DFT results

* VNb2TaO8 (space group Imm2), (010) surface, 6.8 Å film: HSE06 hybrid DFT (remark: not the ground state; doubtful) EA 3.69 eV
* SrMg₂Rh (space group R3m, No. 160), Cd_{Mg} (site 1 of 2), 1-in-16 replacement: optPBE-vdW ΔE_sub -0.21 eV
* ScHfIr2 (space group P4/mmm), Ta substituting for Sc, 1 in 8: DFT (PBEsol) (remark: doubtful) electronic density of states near the Fermi level (within about 0.4 eV) 0.670 states/eV per atom
* K₂LaO₆I (space group Fm3̄m, No. 225), V_{I}⁰, relative to the pure elements, supercell of 40 atoms: r2SCAN meta-GGA (remark: doubtful) ΔEf 13.31 eV
* IrCo5Ni (space group I4mm): BEEF-vdW (remark: doubtful: it includes the strain energy of another functional's geometry) formation energy per atom 0.08 eV per atom
* Ir₃Co (space group C2/m, No. 12), Pd_{Ir} (next to 3 Co and 9 Ir), 1-in-27 replacement: DFT (PBEsol) electronic density of states near the Fermi level (within about 0.4 eV) 1.072 states/eV per atom, degree of spin polarisation around EF -12.30 %, net magnetic moment of the simulation cell (spin only) 13.92 Bohr magnetons, maximum atom-resolved spin moment 1.586 Bohr magnetons
* Ni₃Cu (space group C2/m, No. 12), (010)-oriented surface, film 3.7 angstroms in thickness: HISS (remark: doubtful) WF 4.20 eV
* VTe₂H (space group R3m, No. 160), 2D form, 1L: rVV10 formation energy per atom -0.11 eV per atom
* Sr₄Zr₄O₁₁ (space group P1, No. 1), Y_{Zr} (site 4 of 4), 1-in-8 replacement: DFT (PBEsol) (remark: doubtful: the cell isn't fully relaxed) computed largest spacing between adjacent energy levels near the Fermi level 2.031 eV, computed HOMO-LUMO gap 0.000 eV
* In3BAs2Sb2 (space group Cm), (010) surface, 10.5 Å film: r2SCAN meta-GGA ionization potential (IP) 4.91 eV
* Sn₃Ge₄ (space group P1̄, No. 2), Snᵢ⁰, 28-atom supercell, Ge-rich conditions: r2SCAN+SOC (remark: doubtful: it includes the strain energy of another functional's geometry) ΔEf 2.78 eV
* Sc₈P₃Te₃S (space group R3̄m, No. 166), Sᵢ⁰, 30-atom host supercell: MS2 electronic density of states near the Fermi level (within about 0.4 eV) 0.452 states/eV per atom